First-principles data

r2SCAN run on Pd2Ca3Si4 (C2/m) finished: nearest-neighbour bond length d(Pd–Si) = 2.43 angstrom, nearest-neighbour bond length d(Ca–Si) = 3.00 angstrom
r2SCAN run on Cd2Sm (P6/mmm) finished: electron occupation of the 5d subshell per samarium atom = 2.7, DOS-weighted average of E − EF over occupied Sm 5d states = -1.66 eV, electron occupation of the 4d subshell per cadmium atom = 9.9, DOS-weighted average of E − EF over occupied Cd 4d states = -8.99 eV
r2SCAN run on In2Ca6ON (Fm-3m) finished: mean Bader effective charge QB of Ca = 1.34 e, mean Bader effective charge QB of In = -2.20 e, mean Bader effective charge QB of O = -1.59 e, mean Bader effective charge QB of N = -2.07 e
r2SCAN run on NiCu8 (I4/mmm) finished: formation energy per atom = 0.01 eV per atom
HSE06 run on CuCo2As2O8 (P-1) finished: calculated Eg = 3.17 eV
r2SCAN run on Fe7Cr (Fm-3m) finished: unscreened free-carrier plasma energy ħω_p = 3.60 eV, energy of the lowest-lying plasmon = 11.97 eV, plasmonic quality factor −ε1/ε2 at 633 nm = 0.19, αs (opaque sample) = 34 %, luminous transmittance T_lum for a 10 nm thin film = 19 %, average interband dielectric loss factor ε″ over the 800–2500 nm band = 66
r2SCAN shifted to the HSE06 gap run on Rb2TeOF4 (Cmcm) finished: na(589 nm) = 1.60, refractive index at 589 nm for light polarized along b = 1.58, refractive index along the c axis at 589 nm = 1.59
r2SCAN run on In2Pd8S (Immm) finished: average atomic basin volume of palladium from Bader analysis = 16.6 Å^3, average atomic basin volume of indium from Bader analysis = 14.8 Å^3, average atomic basin volume of sulfur from Bader analysis = 13.6 Å^3